compound; space group; system; functional; remark; formation energy per atom relative to the parent bulk crystal at 0 K [eV atom⁻¹]; excess energy per unit nominal surface area at 0 K [J/m2]
cubic W; Im-3m; free-standing (111) slab, 1.83 nm thick,, number of atomic layers N = 20; RPBE on rescaled r2SCAN geometries; not checked against measurements; 0.371; 3.36
cubic AlPt; P213; free-standing (100) slab, 0.49 nm thick,, 4-atomic-layer slab, Al/Pt termination on both sides, each cut 0.92 Å above the adjacent Al/Pt layer; DFT (r2SCAN); not checked against measurements; 0.567; 1.53
orthorhombic PtSi; Pnma; free-standing (010) slab, 0.72 nm thick,, number of atomic layers N = 4; PBEsol on rescaled r2SCAN geometries; not checked against measurements; 0.441; 1.71
cubic TiN; Fm-3m; unsupported nanowire of diameter 0.48 nm with its axis along [100], made, modeled as a periodic Ti4N4 cell of 8 atoms; RPBE on rescaled r2SCAN geometries; not checked against measurements; 0.808; 1.60